- dissociative attachment process e + MoHF₄ → H + MoF₄⁻ in the gas phase: CCSD(T)//ωB97X-D3(BJ) (remark: not checked against measurements) thermochemical threshold E_th(0 K) -0.73 eV
- the gas-phase dissociative electron attachment e⁻ + PHF → PF + H⁻: B2GP-PLYP-D3(BJ)//ωB97X-D3(BJ) (remark: not checked against measurements) thermochemical threshold E_th(0 K) 2.48 eV
- dissociative attachment process e + HfF₂Cl₂ → F + HfFCl₂⁻ in the gas phase: r2SCAN-D4//ωB97X-D3(BJ) (remark: not checked against measurements) thermochemical threshold E_th(0 K) 5.78 eV
- gas-phase dissociative ionization e⁻ + V(OiPr)2 → V(OiPr)⁺ + OiPr + 2 e⁻: B2GP-PLYP-D3(BJ)//ωB97X-D3(BJ) (remark: not checked against measurements) thermochemical threshold E_th(0 K) 11.24 eV
- process Nb(O)H₂(g) + e⁻ → Nb(O)H(g) + H⁺(g) + 2e⁻: r2SCAN-D4//ωB97X-D3(BJ) (remark: not checked against measurements) thermochemical threshold E_th(0 K) 16.46 eV
- dissociative attachment process e + S₃ → S + S₂⁻ in the gas phase, parent molecule: trisulfur: ωB97M-V//ωB97X-D3(BJ) (remark: not checked against measurements) thermochemical threshold E_th(0 K) 0.85 eV
- gas-phase dissociative electron attachment e⁻ + ZnMeBr → ZnMe⁻ + Br: r2SCAN-D4//ωB97X-D3(BJ) (remark: not checked against measurements) thermochemical threshold E_th(0 K) 3.40 eV
- O₂CH⁻ + Pt(O₂CH) fragmentation channel in DEA to gaseous Pt(O₂CH)₂: r2SCAN-D4//ωB97X-D3(BJ) (remark: not checked against measurements) thermochemical threshold E_th(0 K) 1.47 eV
- process B(CF₃)Cl₂(g) + e⁻ → B(CF₃)Cl(g) + Cl⁺(g) + 2e⁻: PBE0-D3(BJ)//ωB97X-D3(BJ) (remark: not checked against measurements) thermochemical threshold E_th(0 K) 18.15 eV
- process WOCl₃(g) + e⁻ → WOCl₂(g) + Cl⁺(g) + 2e⁻: r2SCAN-D4//ωB97X-D3(BJ) (remark: not checked against measurements; a ground state's spin is unsure) thermochemical threshold E_th(0 K) 16.95 eV
- the gas-phase ion-pair formation e⁻ + Sn(tBu)(NMe2)3 → Sn(tBu)(NMe2)2⁺ + NMe2⁻ + e⁻: r2SCAN-D4//ωB97X-D3(BJ) (remark: not checked against measurements) thermochemical threshold E_th(0 K) 7.68 eV
- the gas-phase dissociative ionization e⁻ + C2H3Cl → CHCl⁺ + CH2 + 2 e⁻, parent molecule: chloroethylene: ωB97M-V//ωB97X-D3(BJ) thermochemical threshold E_th(0 K) 16.16 eV
- gas-phase dissociative electron attachment e⁻ + Ru(allyl)Br → Ru(allyl)⁻ + Br: CCSD(T)//ωB97X-D3(BJ) (remark: not checked against measurements; a ground state's spin is unsure; lacks the spin-orbit correction) thermochemical threshold E_th(0 K) 3.29 eV
- gas-phase dissociative electron attachment e⁻ + ZnEt2(NCMe) → ZnEt(NCMe)⁻ (as loosely held pieces) + C2H5, NCMe: acetonitrile: ωB97M-V//ωB97X-D3(BJ) (remark: not checked against measurements) thermochemical threshold E_th(0 K) 1.81 eV
- gas-phase dissociative electron attachment e⁻ + TaCl4(NHMe) → TaCl4⁻ + NHMe: ωB97M-V//ωB97X-D3(BJ) (remark: not checked against measurements; a ground state's spin is unsure) thermochemical threshold E_th(0 K) 1.44 eV
- the gas-phase dissociative ionization e⁻ + SiOF → SiF⁺ + O + 2 e⁻: PBE0-D3(BJ)//ωB97X-D3(BJ) (remark: not checked against measurements) thermochemical threshold E_th(0 K) 13.07 eV
- the gas-phase dissociative electron attachment e⁻ + SiH2(vinyl) → SiH(vinyl)⁻ + H: r2SCAN-D4//ωB97X-D3(BJ) (remark: not checked against measurements) thermochemical threshold E_th(0 K) 1.81 eV
- gas-phase dissociative electron attachment e⁻ + GaMePh → GaPh⁻ + CH3: PBE0-D3(BJ)//ωB97X-D3(BJ) (remark: not checked against measurements) thermochemical threshold E_th(0 K) 1.13 eV
- dissociative attachment process e + RuF₂(OH) → F⁻ + RuF(OH) in the gas phase: r2SCAN-D4//ωB97X-D3(BJ) (remark: not checked against measurements) thermochemical threshold E_th(0 K) 0.56 eV
- the gas-phase ion-pair formation e⁻ + VCl → V⁺ + Cl⁻ + e⁻: ωB97M-V//ωB97X-D3(BJ) (remark: not checked against measurements) thermochemical threshold E_th(0 K) 7.31 eV
- gas-phase ion-pair formation e⁻ + SnMeBr2 → SnMeBr⁺ + Br⁻ + e⁻: PBE0-D3(BJ)//ωB97X-D3(BJ) (remark: not checked against measurements) thermochemical threshold E_th(0 K) 7.16 eV
- gas-phase EI fragmentation pathway HfCl₂(OH)₂ + e⁻ → [HfCl₂(OH)]⁺ + OH + 2e⁻: B2GP-PLYP-D3(BJ)//ωB97X-D3(BJ) (remark: not checked against measurements) thermochemical threshold E_th(0 K) 13.10 eV
- F⁻ + ScF⁺ ion-pair channel of gas-phase ScF₂ under electron impact: PBE0-D3(BJ)//ωB97X-D3(BJ) (remark: not checked against measurements) thermochemical threshold E_th(0 K) 9.64 eV
- dissociative electron ionisation of an isolated GeH₂Br₂ molecule into GeH₂Br⁺, atomic bromine and 2 outgoing electrons: PBE0-D3(BJ)//ωB97X-D3(BJ) (remark: not checked against measurements) thermochemical threshold E_th(0 K) 11.31 eV